Calculated properties

Calculations on the (0001) surface of hexagonal diamond Sn (P63/mmc) (15.1 Å film, hydrogen-capped) with PBE (remark: doubtful: it includes the strain energy of another functional's geometry) yield a surface formation energy with respect to the bulk and H2 molecules of 0.383 J m⁻².
With LDA, we obtain for trigonal NaCrS2 (P-3m1) a magnetic moment per atom of 0.75 μ_B/atom.
With PBE, we obtain for orthorhombic HfSnSi2O8 (Fmm2) a me* of 0.97 m_e.
Calculations on tetragonal Zr4TaC5(110) (I4/mmm) (6.9 Å thick film) with rev-vdW-DF2 yield an electronic density of states near the Fermi level (within about 0.2 eV) of 0.161 states/eV per atom.
With rev-vdW-DF2, we obtain for a 2D sheet of orthorhombic WMoSe4 (Pmma) (layer count 1) an ionization potential of 5.42 eV.
Calculations on the (10-10) surface of Na2LiGa3S3Se3 (P31m) (5.6 Å film) with HSE06@PBE (remark: doubtful: the cells may differ in a second way, such as a distortion that only some of them made, so their differences needn't come from the stated change) yield a calculated Eg of 3.14 eV.
Calculations on a Co-for-Cr substitution in a sheet of Cr2F3Cl3 (doped with 25% cobalt) with PBEsol (remark: doubtful) yield an ionization potential of 6.12 eV.
Calculations on monoclinic NiAu(001) (C2/m) (4.3 Å thick film) with PBEsol yield an electronic density of states near the Fermi level (within about 0.2 eV) of 1.514 states/eV per atom, a spin polarisation near the Fermi level of -72.15 % and a largest atomic spin magnetic moment of 0.586 μ_B.